Simulation summary

Compound, Symmetry, Case, Functional, Remark, Result
Ta4NbMo2C7, Cm, -, hybrid DFT (HSE06), -, electronic density of states near the Fermi level (within about 0.4 eV) 0.312 states/eV per atom
rhombohedral Ti₂VMo₂(0001), "R-3m, No. 166", 13.5 Å thick layer, DFT (PBEsol), -, electron work function 3.60 eV
rhombohedral Sc₅Ti₃N₈, "R-3m, No. 166", "substitutional Ta impurity at the Sc site (TaSc) (site 3 of 3), 1 in every 10 substituted", r2SCAN+SOC, doubtful: it includes the strain energy of another functional's geometry, ΔE_sub 1.95 eV
tetragonal SrSnS₂F(100), "P4/nmm, No. 129", 7.8 Å thick layer, hybrid DFT (HSE06), -, calculated min. direct gap 1.881 eV